Computed values

CCO(a) → C2(a) + O(a) on the Mo(110) facet
functional: harmonic transition-state theory on optB88-vdW//rev-vdW-DF2
remark: the same calculation in rev-vdW-DF2 missed its lab check on barriers
log10 of the forward rate constant in s⁻¹ at 200 °C: 7.5
log10 of the forward rate constant in s⁻¹ at 300 °C: 8.4
log10 of the forward rate constant in s⁻¹ at 400 °C: 9.1
log₁₀(k_−1/s⁻¹), reverse step, per site with θ = 1 for each reacting adsorbate, T = 300 °C: -10.6

interstitial magnesium impurity in amorphous hydrogenated silicon-rich nitride (SiN:H, 13% H), charge state 0, averaged over the lowest-energy site in each cell
functional: r²SCAN
remark: not checked against measurements; the glass is a bond-switching model
incorporation energy with respect to bulk Mg: -0.21 eV
insertion energy relative to an isolated Mg atom: -1.92 eV

Ga₂O₃ in the amorphous phase, O atom (bonded to 3 Ga; 3.01 Å from the defect) (the lower in shift of 2 such) at an O vacancy holding two H (charge 0; as two H on metals; the missing O was bonded to 3 Ga; nearest metals Ga at 1.8 Å, Ga at 1.8 Å, Ga at 2.5 Å, Ga at 3.1 Å and Ga at 3.5 Å)
functional: r²SCAN
remark: not checked against measurements; a learned potential made the glass; with the core hole its sign may differ
initial-state O 1s core-level binding energy shift relative to the O average in the defect-free film: 0.42 eV
initial-state chemical shift of the O 1s XPS binding energy from the same atom's defect-free value: 0.29 eV

bare Au(111) substrate, ordered monolayer of the thiol C6HF5S (R-SH → RS* + ½ H2, R = pentafluorophenyl), packing density 3.92 molecules/nm², 2 per supercell
functional: optB88-vdW on rev-vdW-DF2 geometries
remark: this kind of calculation missed its lab check; without the metal adatoms that real thiolates bind; such changes were mostly too negative; noisy by about 0.05 eV; without the herringbone reconstruction
ΔΦ: 0.41 eV

amorphous In-Ga-Zn oxide (In:Ga:Zn = 5:1:6), Ga atom (neighbours O at 1.82, 1.82 and 1.82 Å; H at 1.66 Å; nearest metal Zn at 3.10 Å; 1.66 Å from the defect) at an O vacancy holding two H (charge 0; as two H on metals; the missing O was bonded to 2 In and 1 Ga; nearest metals Ga at 1.8 Å, In at 2.1 Å, Zn at 3.0 Å, In at 3.2 Å and Zn at 3.4 Å)
functional: r²SCAN ΔSCF
remark: not checked against measurements; a learned potential made the glass; includes a lasting rearrangement of the glass
Ga 2p core-level shift (CLS) from the mean Ga binding energy in the pristine film: 0.25 eV

ZrCp(NMe2)3 adsorbed on a free monolayer of h-BN, molecular adsorption, coverage 0.74 nm⁻²
functional: r²SCAN+rVV10
shortest non-bonded adsorbate H to surface B distance: 2.70 Å
largest Δd(Zr-C) on adsorption: -0.052 Å
largest Δd(Zr-N) on adsorption: 0.023 Å

gas-phase reaction Ir(thd)(CO)2 + H2 → IrH(CO)2 + Hthd, thd: 2,2,6,6-tetramethyl-3,5-heptanedionato
functional: transition-state theory on ωB97M(2)//PBE0-D3(BJ)
remark: not checked against measurements; the saddle lies below the separated products; oxidative addition wasn't searched
base-10 logarithm of the per-molecule reaction rate in s⁻¹ at 200 °C and p(co-reactant) = 100 Pa: -11.0
base-10 logarithm of the per-molecule reaction rate in s⁻¹ at 300 °C and p(co-reactant) = 100 Pa: -7.9
base-10 logarithm of the per-molecule reaction rate in s⁻¹ at 400 °C and p(co-reactant) = 100 Pa: -6.0

Co at the Σ9 (111)/(-1-15)[1-10] asymmetric tilt grain boundary in fcc Cu, Cu-site substitution, solute areal density 1.0 nm⁻²
functional: GGA-PBEsol
remark: a lower structure may exist; the solute's site lies off the boundary plane
Co dopant magnetic moment: 1.28 μ_B

tetragonal Ti₂N in P4₂/mnm, Co_Ti defect
functional: optB86b-vdW on r²SCAN geometries
remark: not checked against measurements
dissolution energy of Co with elemental bulk Co and Ti as reference states: 2.37 eV

hydroxylated monoclinic HfO2(-111), with 2.3 terminal OH and 2.3 bridging OH per nm², Hf atom (bonded to 4 Br, and to 2 O of the surface) of intact adsorbed HfBr4, coverage 0.76 per nm²
functional: HSE06 ΔSCF on r²SCAN+rVV10 geometries
remark: its lab check passed, but had no case like this; its calibration, in a metal, may not carry over; at best metastable, as a reacted form is lower; a bond of the surface opens; less sure for a transition metal in a compound
hafnium 4f7/2 ionisation energy referred to the adsorbate-free surface's vacuum level after calibration against a single measured line: 22.13 eV

H₂S on clean Re(0001), molecular adsorption, coverage 0.95 nm⁻²
functional: r²SCAN+rVV10
remark: at best metastable, as a reacted form is lower in r2SCAN+rVV10
substrate deformation energy E_def,sub: 0.14 eV
E(adsorbate in adsorbed geometry) − E(relaxed free adsorbate): 0.02 eV
E_int between the deformed adsorbate and surface: -1.43 eV
E_c^nl contribution to E_ads: -0.27 eV
ΔZPE of adsorption: 0.10 eV
highest harmonic wavenumber of the adsorbate: 2438 cm^-1

otherwise H-covered Ge(001)-2×1, reaction H* + Cl* → HCl(g) (recombinative desorption) at the two atoms of one dimer (Ge-H and Sn-Cl), 2.56 nm² cell
functional: transition-state theory on RPBE//r²SCAN+rVV10
remark: r2SCAN+rVV10 missed its lab check on barriers; the products lie above the transition state
log10 of the rate constant in s⁻¹ at 300 °C: 0.6
log10 of the rate constant in s⁻¹ at 400 °C: 2.4
log10 of the rate constant in s⁻¹ at 500 °C: 3.8

InGaZnO₄ in the amorphous phase, Ga atom (bonded to 4 O; to 5 O without the defect; 2.49 Å from the defect) at an O vacancy holding two H (charge 0; as two H on metals; the missing O was bonded to 2 Ga and 1 Zn; nearest metals Ga at 1.9 Å, Zn at 2.1 Å, Ga at 2.5 Å, Ga at 3.1 Å and Zn at 3.4 Å)
functional: HSE06 on r²SCAN geometries
remark: such values missed their lab check; a learned potential made the glass
⁷¹Ga NMR quadrupolar coupling parameter C_Q: 10.2 MHz

an O vacancy holding two H in amorphous In-Zn oxide (In:Zn = 1:3), mean over sites
functional: r²SCAN
remark: a learned potential made the glass; not checked against measurements
smallest activation energy for an elementary H jump between metal cations, charge state 0: 0.62 eV

wurtzite ZnO in P63mc, Sn on Zn's site next to Sn on Zn's site, charge +2, atom: O with 2 Zn at 1.99 to 2.01 Å and 2 Sn at 2.15 Å, 2.1 Å from the defect
functional: r²SCAN
O Bader charge q (ground state): -1.26 e
Δq_Bader(O) relative to the pristine bulk: 0.01 e

gaseous MoO2Cl(OEt), name: chloro(ethoxo)dioxomolybdenum
functional: ωB97M-V//ωB97X-D3(BJ)
O 2p contribution to the orbital from which the electron is removed in vertical ionisation: 71 %
C 2p contribution to the orbital from which the electron is removed in vertical ionisation: 13 %
Cl 3p contribution to the orbital from which the electron is removed in vertical ionisation: 6 %
H 1s contribution to the orbital from which the electron is removed in vertical ionisation: 6 %
RMS radius of the orbital vacated by vertical ionization: 1.9 Å